First-principles data

[DFT (r2SCAN)] Sc5RhAu4 [P4/mmm, no. 123]: V/N = 18.8 Å³ per atom
[r2SCAN+U] Ba2FeWO6 [R-3m, no. 166]: m_h* (ab plane) = 9.9 m0, hole effective mass along the c axis = 22 m0